[ωB97M-V/SMD//B3LYP-D4] the aqueous cleavage of the Si-Ge bond of Si(GeH3)(OH)2-GeH3 (a cluster model of SiGe) by F⁻, 2 further explicit waters, etchant at 1 mol/L, associative path (remark: this method missed its lab check; ωB97M-V's barriers for Ge and SiGe are far above those from measured etch rates): ΔG‡ at 25 °C (maximum rise in G from the reactants or any prior minimum) = 18.7 kJ mol⁻¹, log10 of the reaction rate per bond in 1/s from the Eyring equation at 25 °C with 1 M etchant = 9.5, log_10 of the second-order transition-state theory rate constant per bond in M⁻¹ s⁻¹ (25 °C, dilute limit) = 9.5
[LC-ωPBE-D3(BJ)/SMD//B3LYP-D4] aqueous-phase hydrolysis of the Al-N linkage by H3O⁺ in the Al(OH)F(H2O)-NHAl(OH)2(H2O) cluster representing AlN, hydrolysis in 1 M etchant with 3 extra explicit solvent waters (remark: this method missed its lab check; the metal has fewer neighbors than in many solids, so may react far more easily than its film; the metal may hold too few waters; ωB97M-V's barriers on metals are below measured ones; forms with a further bridge, which can be much lower, were left out): ΔG‡ at 25 °C (maximum rise in G from the reactants or any prior minimum) = 74.5 kJ mol⁻¹, log10 of the reaction rate per bond in 1/s from the Eyring equation at 25 °C with 1 M etchant = -0.3